Calculated properties

formula, symmetry, functional, result
monoclinic Al3GaN4, "Cm, monoclinic", r2SCAN, mean interatomic distance between aluminum and its 4 nearest neighbouring atoms 1.894 Å; mean interatomic distance between gallium and its 4 nearest neighbouring atoms 1.942 Å
monoclinic AlGa3SiO8, "Cm, monoclinic", r2SCAN, mean interatomic distance between aluminum and its 4 nearest neighbouring atoms 1.892 Å; mean interatomic distance between gallium and its 4 nearest neighbouring atoms 1.867 Å
monoclinic Ga2Al4InP7, "Cm, monoclinic", HSE06, mean interatomic distance between aluminum and its 4 nearest neighbouring atoms 2.377 Å; mean interatomic distance between indium and its 4 nearest neighbouring atoms 2.520 Å
monoclinic InAl2P2Sb, "Cm, monoclinic", r2SCAN, mean interatomic distance between aluminum and its 4 nearest neighbouring atoms 2.492 Å
monoclinic ScAl2BN4, "Pm, monoclinic", r2SCAN, mean interatomic distance between aluminum and its 4 nearest neighbouring atoms 1.898 Å; mean interatomic distance between boron and its 4 nearest neighbouring atoms 1.714 Å
AlGaN2, Cm, r2SCAN, mean interatomic distance between aluminum and its 4 nearest neighbouring atoms 1.895 Å; mean interatomic distance between gallium and its 4 nearest neighbouring atoms 1.947 Å
monoclinic Al4TiO8, "C2/m, monoclinic", HSE06, mean interatomic distance between aluminum and its 4 nearest neighbouring atoms 1.826 Å
CdAlGaSe3Te, P1, r2SCAN, mean interatomic distance between aluminum and its 4 nearest neighbouring atoms 2.461 Å
AlIn3O4, Amm2, HSE06, mean interatomic distance between aluminum and its 4 nearest neighbouring atoms 1.889 Å
triclinic AlInGa2S4Se2, "P1, triclinic", HSE06, mean interatomic distance between aluminum and its 4 nearest neighbouring atoms 2.301 Å
monoclinic InAl3O6, "Cm, monoclinic", HSE06, mean interatomic distance between aluminum and its 4 nearest neighbouring atoms 1.826 Å
MnScAlS2Se2, P1, HSE06, mean interatomic distance between aluminum and its 4 nearest neighbouring atoms 2.322 Å